| Formula | System | Method | Rh-C distance (breaking bond) [Å] | Rh-C Mayer bond order (breaking bond) | H-I distance (breaking bond) [Å] | H-I Mayer bond order (breaking bond) | Rh-I distance (forming bond) [Å] | Rh-I Mayer bond order (forming bond) |
|---|---|---|---|---|---|---|---|---|
| transition state of the gas-phase protolysis Rh(MeCp)(chd) + HI → Rh(chd)I + MeCpH | singlet path; MeCpH: 1-methylcyclopentadiene, chd: 1,3-cyclohexadiene | ωB97X-D3(BJ) | 2.22 | 1.75 | 2.09 | 0.46 | 3.85 | 0.06 |